Computed values

At the r²SCAN+D3(BJ)-ATM level, Sc2CdO4 (R3m) shows a volume of 13.2 Å³/atom.
According to DFT (PBEsol), Nb3C2 (P4/mbm) has a formation energy of -0.27 eV/atom.